| Compound | Space group | System | Theory | Result |
|---|---|---|---|---|
| SiNF | R-3m | - | HSE06 hybrid DFT | calculated direct gap E_g^dir 6.88 eV |
| yttrium iridium antimonide (YIrSb) | Pnma | - | r2SCAN meta-GGA | magnetic moment per atom 0.00 μB/atom |
| lanthanum platinum silicide (LaPtSi3) | P4/nmm | - | r2SCAN meta-GGA | magnetic moment per atom 0.00 μB/atom |
| lead zinc tin oxide (PbZn4Sn3O12) | R3 | (11-20) surface | r2SCAN+rVV10 | depth of the valence band maximum below the vacuum level in semilocal DFT 7.72 eV; E_vac − E_CBM (semilocal DFT) 6.39 eV |